formula & space group & case & functional & remark & result \\
\hline
a-InGaZnO$_{4}$ obtained at a quenching rate of 270 K ps⁻¹ & - & O atom (neighbours Ga at 1.86 Å (which has 5 O), Ga at 1.87 Å (3 O), Zn at 1.95 Å (5 O); 3.23 Å from the defect) at an O vacancy (charge 0; the missing O was bonded to 1 In, 2 Ga and 1 Zn; nearest metals Ga at 1.5 Å, Zn at 1.7 Å, Ga at 2.4 Å, In at 2.5 Å and In at 3.5 Å) & r2SCAN & not checked against measurements; a learned potential made the glass; with the core hole its sign may differ & initial-state O 1s core-level binding energy shift relative to the O average in the defect-free film -0.03 eV; initial-state O 1s core-level binding energy shift relative to the same atom in the defect-free structure -0.47 eV \\
W$_{5}$Si$_{3}$ & I4/mcm & random vacancies on the Si sublattice, 6.2 per 100 lattice sites, or 17% of the Si sites, atoms at rest, averaged over directions & PBEsol + Kubo-Greenwood & not checked against measurements; spin-orbit coupling, which is left out, would probably raise it & electrical resistivity in the T → 0 limit 100 uOhm cm; ratio of residual resistivity ρ$_{0}$ to defect content 16 μΩ cm per % of sites \\